{"compound": "hexagonal MoTe2", "system": "Au at the Mo position (AuMo)", "method": "DD-RSH-CAM", "remark": "this charge state isn't settled", "nearest-neighbour Au–Te distance, charge state -2 [Å]": 2.64, "displacement of Au from the lattice site in charge state -2 [Å]": 0.76}